First-principles data

At the r²SCAN level, an O atom (neighbours Ga at 1.82 Å (which has 4 O), Zn at 1.94 Å (4 O), In at 2.13 Å (4 O); 2.93 Å from the defect) at an O vacancy holding one H (charge -1; as H on metal; the missing O was bonded to 1 In and 2 Ga; nearest metals Ga at 1.6 Å, In at 2.1 Å, Ga at 2.5 Å, Zn at 3.4 Å and In at 3.5 Å) in amorphous InGaZnO4 of low density (5.53 g/cm³) (remark: such values missed their lab check; a learned potential made the glass; metals trap two of the electrons, and in HSE06 such forms are almost never as stable as charge +1; includes a lasting rearrangement of the glass) shows a quadrupole coupling C_Q of ¹⁷O of 5.87 MHz and a field-gradient asymmetry η of 0.39.